Computed values

BGeLa (I41md) by PBEsol => net magnetic moment μ 0.00 μB per atom
INO6Zn (P3) by r²SCAN+rVV10 => density 4.39 g cm⁻³, energy above the lowest-energy combination of other phases 34 meV atom⁻¹, cohesive energy 3.41 eV per atom
TiWTc2 (I4/mmm) by r2SCAN => density 11.90 g cm⁻³, energy above the lowest-energy combination of other phases 9 meV atom⁻¹, cohesive energy 6.74 eV per atom, DOS at the Fermi level 0.24 per eV per atom
AuPtSbTe3 (P3m1) by r2SCAN => electrical resistivity of a square nanowire 8 nm wide at 300 K (r2SCAN) 49.6 μΩ·cm
TeI (R-3m) by optB86b-vdW => density 5.82 g cm⁻³, energy above the lowest-energy combination of other phases -2 meV atom⁻¹; vs measured: TeI (β, C2/m): density = 5.57 g/cm³ (single crystal, observed density, direct density measurement)
AsBrSn (P21/m) by r²SCAN+rVV10 => cell volume per atom 27.5 Å³ per atom
mercury niobium sulfide (HgNb3S6) (P-6m2) by r2SCAN => density 5.30 g cm⁻³, energy above the lowest-energy combination of other phases 39 meV atom⁻¹, cohesive energy 4.81 eV per atom, DOS at the Fermi level 0.50 per eV per atom
yttrium scandium sulfide (YScS2) (R-3m) by PBEsol => resistivity of a square wire of width 8 nm at 300 K 35.7 μΩ·cm